Simulation summary

| Formula | Space group | Functional | Shear modulus (Hill average) [GPa] | Young's modulus (Hill average) [GPa] | Highest zone-centre vibration of the computed cell [cm⁻¹] | Energy of mixing from Cd4SSeTe2 and Zn4SSeTe2 in the Pmm2 structure [meV/atom] | Poisson's ratio (Hill average) | Longitudinal speed of sound in a polycrystal [km/s] |
|---|---|---|---|---|---|---|---|---|
| Zn2Cd2SSeTe2 | Pmm2 | Stillinger-Weber (force field) | 27.50 | 71.65 | 412.0 | 11.39 | 0.303 | 4.200 |